DFT results

DFT (r2SCAN) run on amorphous In-Ga-Zn oxide (In:Ga:Zn = 2:1:1), O atom (bonded to 1 In, 1 Ga and 1 Zn; 2.75 Å from the defect) at interstitial H (charge -1; as H on metal; nearest metals In at 1.8 Å, Ga at 2.6 Å, Zn at 2.7 Å, Zn at 2.7 Å and In at 2.7 Å) (remark: such values missed their lab check; a learned potential made the glass; usually not the lowest form at this charge; includes a lasting rearrangement of the glass) finished: quadrupole coupling C_Q of ¹⁷O = 5.78 MHz, field-gradient asymmetry η = 0.55